Simulation summary

transition-state theory with Eckart tunneling on PBE0-D3(BJ)//ωB97X-D3(BJ) (ωB97X-V for some structures) predicts that the gas-phase ligand exchange via proton transfer WCl6 + CH3CH(CH3)OH → W(CH3CH(CH3)O)Cl5 + HCl (remark: the same calculation in ωB97M-V missed its lab check on rates) has a base-10 logarithm of the limiting high-pressure rate constant k∞ in cm³ molecule⁻¹ s⁻¹ at 100 °C of -23.7, a base-10 logarithm of the limiting high-pressure rate constant k∞ in cm³ molecule⁻¹ s⁻¹ at 200 °C of -21.9, a base-10 logarithm of the limiting high-pressure rate constant k∞ in cm³ molecule⁻¹ s⁻¹ at 300 °C of -20.6 and a base-10 logarithm of the limiting high-pressure rate constant k∞ in cm³ molecule⁻¹ s⁻¹ at 400 °C of -19.7.
r2SCAN + Landauer transport gives the fcc Cu(111) / fluorite AuAl2(110) junction (from bottom to top, interface supercell of 14:3 surface cells, strain no more than 1.5%, close-packed rows 4° off those of the crystal before) (remark: this method missed its lab check on sharp joins of pure metals; an idealized interface) a resistance-area product of 0.659 fΩ m², an average reflection probability R for electrons incident from the lower Cu side of 50.5 %, a R̄ (incident from the upper AuAl2) of 22.3 % and a ballistic Landauer conductance per unit area of 0.5532 ×10¹⁵ S/m².
GGA-PBEsol predicts that (Zn, Ge)-codoped w-AlN with Zn on 8.33% and Ge on 8.33% of cation sites (zero stress, one Al40Zn4Ge4N48 special quasirandom structure (SQS), single-domain) (remark: the same calculation in r2SCAN+rVV10 missed its lab check) has a 33 component of the piezoelectric strain tensor d of 5.5 pm/V, a 31 component of the piezoelectric strain tensor d of -2.4 pm/V, a 15 component of the piezoelectric strain tensor d of -3.4 pm/V and a d33,f (clamped film, along c) of 4.13 pm/V.
TASK on r2SCAN geometries gives InGaZnO4 (space group R3m) doped with 3.1×10²¹ cm⁻³ Sn on 25% of the Zn sites (periodically doped crystal, Ga and Zn segregated by layer, neutral dopants, cell held at the pristine r2SCAN size and shape, no spin-orbit interaction) (remark: not checked against measurements) an EV(doped) − EV(undoped) with the host cores aligned of -0.390 eV, a spectral weight retained by the valence band edge of 77 % and an atom-projected weight of Sn at the valence band edge EV of 0.6 %.